First-principles data

Ce6CoSn2 (P-62m) / PET-OMat-S (machine-learned potential) / c44 24.24 GPa / largest normal-mode wavenumber at the simulation cell's Brillouin-zone center 153.5 cm-1 / VRH Poisson's ratio 0.303 / polycrystalline longitudinal elastic wave velocity v_l 2.766 km/s / polycrystalline shear wave velocity 1.469 km/s / Debye temperature from elastic wave velocities 163.8 K
YAu3 (Pmmn), Cu_Au center (site 1 of 2), 1 in 24 / PBEsol / substitutional energy 0.75 eV